Q: What does r²SCAN give for AlPa2GeTe2 in P-4m2?
A: The volume is 25.7 Å³ per atom.

Task: estimate the r2SCAN+rVV10 result for a (112)-oriented surface of IrLaGe3 in I4mm.
Answer: surface energy 1.31 J/m²